First-principles data

formula  space group  system  theory  remark  result
GeInSbTe₄  -  ultrathin sheet, keeping the GeBiSbTe₄ lattice  GGA-PBE  doubtful  E_vac − E_CBM 4.85 eV
BrF₂Tl₃  P-6m2, hexagonal  -  GLLB-SC  -  calculated minimum direct energy gap 3.938 eV
Sc2InGaO6  R3  -  r²SCAN  -  calculated bandgap 3.99 eV
Co₂NiP₂Pd  P-62m, hexagonal  -  r²SCAN  doubtful: it includes the strain energy of another functional's geometry  formation enthalpy -0.27 eV atom⁻¹
bazirite (BaO₉Si₃Zr)  -  -4.5% (0001) biaxial strain, out-of-plane dimension fixed  HSE  -  calculated bandgap 7.00 eV
AlB2N2P  P3m1  -  GGA-PBEsol  doubtful  hole effective mass (harmonic mean over directions) 0.371 m_0
TiSSe  -  sheet  LDA  -  DOS within ~0.2 eV of E_F 0.285 states/eV per atom; mean 2D Young's modulus 68.02 N/m
GaIn₄N₆Sc  P3m1, trigonal  +0.5% (0001) biaxial strain  LDA  -  strain energy 0.500 meV atom⁻¹; ⟨σ_∥⟩ (tension positive) 1.260 GPa
AlBN2  Cm  -0.8% biaxial strain in the (100) plane  GGA-PBEsol  -  static ε_r 9.4
ordered Ga₁.₅Al₀.₅O₃  Cm, monoclinic  external pressure of 4 GPa  PET-MAD-S 1.6+D3(BJ) (machine-learned potential)  -  atomic volume 10.0 Å³ per atom
double perovskite NiO₆Sr₂Te  C2/m, monoclinic  -  GGA-PBEsol  -  highest spin magnetic moment among all atomic sites 1.572 Bohr magnetons
AsGa₂N  P3m1, trigonal  -1.2% (0001) biaxial strain  r²SCAN  -  DOS within ~0.2 eV of E_F 0.124 states/eV per atom